Simulation summary

BeCd3S4 in P-43m (+1% biaxial strain in the (001) plane, other dimensions held) was studied in TASK, where its calculated lowest direct band-gap energy E_dir equals 3.122 eV.
YScGa2N4 in C2/m (on the lattice of YScIn2N4) was studied in HSE06, where its calculated lowest direct band-gap energy E_dir equals 2.437 eV.
Within DD-r2SCANH, TlHSnF6 in P1 is found to have a calculated lowest direct band-gap energy E_dir of 8.043 eV.
Within TPSS, KLaZr2O6 in Imm2 is found to have a calculated lowest direct band-gap energy E_dir of 3.881 eV.
half-Heusler TaPtGa (under uniaxial strain of +2% in the [110] direction, other dimensions fixed) was studied in LDA, where its calculated lowest direct band-gap energy E_dir equals 0.801 eV.
NaSbSe2 in R3m was studied in M06-SX, where its calculated lowest direct band-gap energy E_dir equals 1.653 eV. Measurements on NaSbSe2 (Fm-3m) find a band gap of 1.3 eV (298 K, approximate).
Within LDA, MgCd2Zn2O5 in R3m ((10-10) plane strained biaxially by +2%) (remark: doubtful: the gap is so narrow that the bands may be crossed or inverted) is found to have a calculated lowest direct band-gap energy E_dir of 0.096 eV.
Within HSE06, Ti4Pt4Ge3Si in Pmm2 is found to have a calculated lowest direct band-gap energy E_dir of 1.671 eV.